DFT results

Compound; System; Method; Remark; Log10 of the uptake rate on Ru(0001) over that on Si3N4 (150 °C); Log10 of the uptake rate on Ru(0001) over that on Si3N4 (250 °C); Log10 of the uptake rate on Ru(0001) over that on Si3N4 (350 °C)
bare Ru(0001) versus amorphous Si3N4 with 4.3 NH2 and 4.3 NH per nm²; "initial uptake of tricarbonyl(2,3-dimethylbutadiene)ruthenium after the inhibitor (dimethylamino)trimethylsilane (100 Pa; a full layer wherever it stays), precursor at 10 Pa"; transition-state theory on rev-vdW-DF2//r2SCAN+rVV10 (no better than guessing on published processes); "this method missed its lab check on sticking probabilities; first steps on ideal surfaces, not a film's selectivity; one patch of a glass that a learned potential made; the slab has a lower form; this approach missed its lab check on selectivity; uptake on Ru(0001) is rough"; -0.2; -0.6; -0.9